Computed values

[r2SCAN] hexagonal AlN in P63mc, WZ phase, relaxed [0001] tensile test, constant P = −2 GPa, σ and ε referenced to the hydrostatic state: interatomic distance of the most elongated Al-N neighbor pair at 0% strain in tension = 1.905 Å, interatomic distance of the most elongated Al-N neighbor pair at 1% strain in tension = 1.914 Å, interatomic distance of the most elongated Al-N neighbor pair at 2.5% strain in tension = 1.930 Å, interatomic distance of the most elongated Al-N neighbor pair at 5% strain in tension = 1.961 Å, interatomic distance of the most elongated Al-N neighbor pair at 7.5% strain in tension = 2.001 Å, interatomic distance of the most elongated Al-N neighbor pair at 10% strain in tension = 2.048 Å